Simulation summary

I4/mmm In(001) on P-6m2 NbN(10-10) by r2SCAN+rVV10 → ideal work of separation (W_sep) 1.21 J m⁻², minimum interfacial distance 2.34 Å, ΔΦ (film relative to the substrate) -1.56 eV
marcasite-type OsSb₂(010)/cubic InP(110) interface by r2SCAN+rVV10 → ideal work of separation (W_sep) 1.36 J m⁻², minimum interfacial distance 2.46 Å, interface dipole barrier -0.000744 eV